We ran harmonic transition-state theory on r2SCAN+rVV10//rev-vdW-DF2 on the surface reaction CH₃CHO_ads → CH₃CO_ads + H_ads on single-crystal Ru(0001) (remark: the same calculation in rev-vdW-DF2 missed its lab check on barriers) and found that its log10 k_fwd (s⁻¹) at 200 °C is 13.0, its log10 k_fwd (s⁻¹) at 300 °C is 13.1, its log10 k_fwd (s⁻¹) at 400 °C is 13.1, its log10 of the reverse rate coefficient in s⁻¹ per surface site at 300 °C, for unit coverages of the reacting species is 5.6 and its log10 of the reaction probability per gas-surface collision at 300 °C is 0.0.